First-principles data

formula & space group & case & functional & remark & high-energy cut-off of the phonon spectrum [meV] \\
\hline
Mo2C & Pbcn & - & r²SCAN & - & 86 \\
orthorhombic TaW & Imma, orthorhombic & - & PBEsol + SOC & - & 25 \\
tetragonal Au2Ga2Sr & P4/nmm, tetragonal & - & PBEsol + SOC & - & 24 \\
tetragonal Au2LaSi2 & I4/mmm, tetragonal & - & PBEsol + SOC & - & 52 \\
CaPdIn4 & Cmcm & - & r²SCAN & - & 23 \\
Hf2N & P-3m1 & - & PBEsol + SOC & - & 66 \\
rhombohedral Ga2TeY2 & R-3m, rhombohedral & - & PBEsol + SOC & - & 32 \\
tetragonal Hf2N2Rh & I4/mmm, tetragonal & - & PBEsol + SOC & - & 84 \\
hexagonal As2AuPdSr2 & P-6m2, hexagonal & - & PBEsol + SOC & - & 28 \\
orthorhombic Ca2MgPd2 & Immm, orthorhombic & - & r²SCAN & - & 36 \\
Sr2Au3ZnGe4 & P-4m2 & - & PBEsol + SOC & - & 26 \\
orthorhombic BaNi2Si2 & Cmcm, orthorhombic & - & r²SCAN & - & 52 \\
hexagonal CuInSm & P-62m, hexagonal & - & r²SCAN & - & 23 \\
hexagonal Ru7W & P-6m2, hexagonal & - & r²SCAN & - & 33 \\
antiperovskite CSc3Sn & - & - & r²SCAN & - & 70 \\
cubic Al12W & Im-3, cubic & - & PBEsol + SOC & - & 47 \\
ThPtGa & P-62m & - & r²SCAN & - & 23 \\
Heusler Au2HoIn & - & - & r²SCAN & - & 17 \\
hexagonal OSi3Ti5 & P63/mcm, hexagonal & - & r²SCAN & - & 68 \\
Ir2ZnAl & P4/mmm & - & r²SCAN & - & 49 \\
orthorhombic In2PtSr & Cmcm, orthorhombic & - & r²SCAN & - & 20 \\
hexagonal Al3Ir & P63/mmc, hexagonal & - & r²SCAN & - & 57 \\
rhombohedral Ni4Ti3Zn & R-3m, rhombohedral & - & r²SCAN & - & 37 \\
orthorhombic Ca2Ni7P4 & Pmn21, orthorhombic & - & PBEsol & - & 54 \\
Y3IrPt2Sn3 & P-62m & - & r²SCAN & - & 24 \\
Heusler YAu2In & Fm-3m & - & PBEsol + SOC & - & 21 \\
β-Ge3N4 & - & valence-band holes & PBEsol on HSE06 bands & At their thermal speed the carriers would travel less than 0.5 nm between collisions, so transport in bands, which the calculation assumes, doesn't hold & 115 \\
orthorhombic AsS4Sc5 & Immm, orthorhombic & - & r²SCAN & - & 39 \\
tetragonal CoPPd & P4/nmm, tetragonal & - & r²SCAN & - & 56 \\
cubic Ge6Ir7Lu4 & Im-3m, cubic & - & PBEsol + SOC & - & 33 \\
hexagonal PdSnY & P-62m, hexagonal & - & PBEsol + SOC & - & 25 \\
hexagonal Al2Hf6Pt & P-62m, hexagonal & - & PBEsol + SOC & - & 39 \\